{"compound": "B2 AlRu", "method": "r2SCAN", "average DOS within approximately ±0.2 eV of the Fermi level [states/eV per atom]": 0.760, "average electron speed at the Fermi level [10⁵ m/s]": 5.824}
{"compound": "Ti2InN", "space_group": "No. 194", "system": "ε_[11-20] = -2.25%, uniaxial", "method": "r2SCAN", "average DOS within approximately ±0.2 eV of the Fermi level [states/eV per atom]": 0.486, "total energy per atom referenced to zero strain [meV/atom]": 5.625, "uniaxial tensile stress (negative in compression) [GPa]": -5.854}
{"compound": "PdO", "space_group": "No. 186", "method": "PBE", "average DOS within approximately ±0.2 eV of the Fermi level [states/eV per atom]": 0.642, "average electron speed at the Fermi level [10⁵ m/s]": 2.817}
{"compound": "W", "space_group": "Im-3m", "method": "PBE", "average DOS within approximately ±0.2 eV of the Fermi level [states/eV per atom]": 0.448, "average electron speed at the Fermi level [10⁵ m/s]": 8.134, "Voigt–Reuss–Hill shear modulus [GPa]": 152.4, "E_Hill [GPa]": 392.3, "single-crystal elastic constant C11 [GPa]": 521.6, "single-crystal elastic constant C12 [GPa]": 200.3, "expt.": "shear modulus = 160.6 GPa (bcc), Young's modulus = 410 GPa (bcc, 293 K), C11 = 523 GPa (single crystal, 293 K), C12 = 198 GPa (cubic, single crystal, 293 K)"}
{"compound": "InBPAs", "space_group": "No. 25", "method": "PBEsol", "remark": "doubtful", "average DOS within approximately ±0.2 eV of the Fermi level [states/eV per atom]": 0.095}
{"compound": "GeBiInTe4", "space_group": "No. 119", "method": "rev-vdW-DF2", "average DOS within approximately ±0.2 eV of the Fermi level [states/eV per atom]": 0.379}
{"compound": "Ti2NbAl5", "space_group": "No. 25", "system": "-1% isotropic strain within the (100) plane", "method": "LDA", "average DOS within approximately ±0.2 eV of the Fermi level [states/eV per atom]": 0.491}
{"compound": "ZrCoSi4", "space_group": "No. 38", "method": "r2SCAN", "average DOS within approximately ±0.2 eV of the Fermi level [states/eV per atom]": 0.518}
{"compound": "TaSnS4", "space_group": "P-6m2", "method": "rev-vdW-DF2", "average DOS within approximately ±0.2 eV of the Fermi level [states/eV per atom]": 0.549}
{"compound": "Zr2CS MAX phase", "space_group": "P63/mmc", "system": "+2.4% biaxial strain in the (11-20) plane", "method": "PBEsol", "average DOS within approximately ±0.2 eV of the Fermi level [states/eV per atom]": 0.198, "total energy per atom referenced to zero strain [meV/atom]": 19.27, "average in-plane stress (tensile positive) [GPa]": 8.405}
{"compound": "NbSSe", "system": "two-dimensional structure, in-plane ε_xx = ε_yy = +1.5%", "method": "PBE", "average DOS within approximately ±0.2 eV of the Fermi level [states/eV per atom]": 0.973, "total energy per atom referenced to zero strain [meV/atom]": 5.488, "mean in-plane stress (σ_xx + σ_yy)/2 (negative in compression) [N/m]": 1.867}
{"compound": "CoAl", "space_group": "No. 221", "system": "same cell size and shape as RuAl", "method": "r2SCAN", "average DOS within approximately ±0.2 eV of the Fermi level [states/eV per atom]": 0.571, "average electron speed at the Fermi level [10⁵ m/s]": 4.199, "Voigt–Reuss–Hill shear modulus [GPa]": 57.34, "E_Hill [GPa]": 130.0, "single-crystal elastic constant C11 [GPa]": 95.33, "single-crystal elastic constant C12 [GPa]": 41.15, "expt.": "unstrained CoAl (Pm-3m): Young's modulus = 300 GPa"}
{"compound": "Fe6AgNi", "space_group": "No. 187", "method": "LDA (VWN)", "average DOS within approximately ±0.2 eV of the Fermi level [states/eV per atom]": 1.583, "spin polarization near the Fermi level [%]": 25.13, "max. atomic spin moment m_s [μB]": 1.531}
{"compound": "PdCuAl4", "space_group": "No. 123", "method": "SCAN", "average DOS within approximately ±0.2 eV of the Fermi level [states/eV per atom]": 0.328}
{"compound": "orthorhombic Cu2GeSe3", "space_group": "No. 44", "system": "-1.5% isotropic strain within the (001) plane", "method": "LAK", "average DOS within approximately ±0.2 eV of the Fermi level [states/eV per atom]": 0.092}
{"compound": "NiSi", "space_group": "Pmmn", "method": "MS2", "average DOS within approximately ±0.2 eV of the Fermi level [states/eV per atom]": 0.257, "average electron speed at the Fermi level [10⁵ m/s]": 5.842}
{"compound": "PtSSe", "space_group": "No. 12", "system": "+4.5% isotropic strain within the (010) plane", "method": "PBE+D3(BJ)", "remark": "doubtful", "average DOS within approximately ±0.2 eV of the Fermi level [states/eV per atom]": 0.125}
{"compound": "Hf3Mo3Sn2", "space_group": "No. 155", "system": "-2.4% isotropic strain within the (11-20) plane", "method": "MS2", "average DOS within approximately ±0.2 eV of the Fermi level [states/eV per atom]": 0.853}
{"compound": "Zr2AsN2", "space_group": "No. 139", "system": "under 2 GPa pressure", "method": "WC", "average DOS within approximately ±0.2 eV of the Fermi level [states/eV per atom]": 0.261}
{"compound": "W4Mo3", "space_group": "No. 69", "system": "+1% isotropic strain within the (001) plane", "method": "vdW-DF-cx", "average DOS within approximately ±0.2 eV of the Fermi level [states/eV per atom]": 0.534}
{"compound": "SnSi3C2Ge2", "space_group": "Cmm2", "method": "rev-vdW-DF2", "average DOS within approximately ±0.2 eV of the Fermi level [states/eV per atom]": 0.206}
{"compound": "HgSb3", "space_group": "No. 139", "system": "same cell size and shape as HgBi3", "method": "vdW-DF-cx", "remark": "doubtful", "average DOS within approximately ±0.2 eV of the Fermi level [states/eV per atom]": 0.549}
{"compound": "AgInPb2", "space_group": "P-6m2", "method": "LDA", "average DOS within approximately ±0.2 eV of the Fermi level [states/eV per atom]": 0.459}
{"compound": "TiTaC2", "space_group": "R-3m", "system": "-0.5% biaxial strain in the (0001) plane", "method": "PBEsol", "average DOS within approximately ±0.2 eV of the Fermi level [states/eV per atom]": 0.294, "average electron speed at the Fermi level [10⁵ m/s]": 6.859, "total energy per atom referenced to zero strain [meV/atom]": 1.024, "average in-plane stress (tensile positive) [GPa]": -3.147}
{"compound": "In2AgSn", "space_group": "No. 123", "system": "same cell size and shape as In2CuSn", "method": "PBEsol", "average DOS within approximately ±0.2 eV of the Fermi level [states/eV per atom]": 0.385, "average electron speed at the Fermi level [10⁵ m/s]": 8.347}
{"compound": "BaPbPdO3", "space_group": "No. 44", "system": "under 2.5 GPa pressure", "method": "RPBE", "remark": "doubtful", "average DOS within approximately ±0.2 eV of the Fermi level [states/eV per atom]": 0.096}
{"compound": "ordered In0.5Ga0.5O", "space_group": "No. 99", "method": "rev-vdW-DF2", "average DOS within approximately ±0.2 eV of the Fermi level [states/eV per atom]": 0.242, "average electron speed at the Fermi level [10⁵ m/s]": 2.605}
{"compound": "CaCdZnSb2", "space_group": "No. 156", "system": "-1% isotropic strain within the (0001) plane", "method": "LDA", "average DOS within approximately ±0.2 eV of the Fermi level [states/eV per atom]": 0.028}
{"compound": "GeZnTe2", "space_group": "No. 140", "system": "same cell size and shape as SnZnTe2", "method": "PBEsol", "average DOS within approximately ±0.2 eV of the Fermi level [states/eV per atom]": 0.499}
{"compound": "CoPdSi4", "space_group": "No. 123", "method": "revTPSS", "average DOS within approximately ±0.2 eV of the Fermi level [states/eV per atom]": 0.209}
{"compound": "Ti2Ru4PtAl3", "space_group": "No. 160", "system": "ε_[0001] = -1.5%, uniaxial", "method": "r2SCAN", "average DOS within approximately ±0.2 eV of the Fermi level [states/eV per atom]": 0.318, "total energy per atom referenced to zero strain [meV/atom]": 3.162, "uniaxial tensile stress (negative in compression) [GPa]": -4.681}
{"compound": "SrHfP2", "space_group": "R-3m", "method": "LDA", "average DOS within approximately ±0.2 eV of the Fermi level [states/eV per atom]": 0.159, "average electron speed at the Fermi level [10⁵ m/s]": 6.152}